crystal & case & method & remark & result \\
\hline
hydrolysis of the Si-Si bond in Si(SiH3)F2-SiH3 (a cluster model of silicon) in aqueous solution & 1 further explicit water, in pure water, direct path with no adduct & r2SCAN-D4/SMD//B3LYP-D4 & this method missed its lab check & effective activation Gibbs energy at 25 °C (maximum rise above the lowest preceding minimum, reactants included) 101.9 kJ mol⁻¹; log10 k (Eyring, per bond, k in s⁻¹, 25 °C, pure water) -5.1 \\
SiF3-CH2Cl cluster (modelling a low-k film, as deposited or after a plasma) undergoing Si-C bond cleavage by HF2⁻ in water & 3 further explicit waters, etchant at 1 mol/L, associative path & DLPNO-CCSD(T)/CBS//B3LYP-D4 plus ωB97M-V/SMD solvation & this method missed its lab check & effective activation Gibbs energy at 25 °C (maximum rise above the lowest preceding minimum, reactants included) 93.7 kJ mol⁻¹; lg(k/s⁻¹) per bond from Eyring theory at 25 °C and c(etchant) = 1 mol/L -3.6 \\
silicon nitride Si-N scission by OH⁻ with N(CH3)4⁺ (aqueous, cluster model Si(NHSiH3)F2-NHSiH3) & 3 further explicit waters, etchant at 1 mol/L, its parts already together, an alternative to the lowest path found, associative path & PBE0-D3(BJ)/SMD//B3LYP-D4 & this method missed its lab check; the vibrations don't confirm a saddle; ωB97M-V's Si-N barriers are far below those from measured etch rates & effective activation Gibbs energy at 25 °C (maximum rise above the lowest preceding minimum, reactants included) 45.3 kJ mol⁻¹ \\
aqueous reaction Si(NH2)2(OH)-N(SiH3)2 + HF + HCl (Si–N cleavage, silicon nitride cluster model) & 3 further explicit waters, etchant at 1 mol/L, its parts already together, an alternative to the lowest path found, associative path & r2SCAN-D4/SMD//B3LYP-D4 & this method missed its lab check; ωB97M-V's Si-N barriers are far below those from measured etch rates & effective activation Gibbs energy at 25 °C (maximum rise above the lowest preceding minimum, reactants included) 51.8 kJ mol⁻¹ \\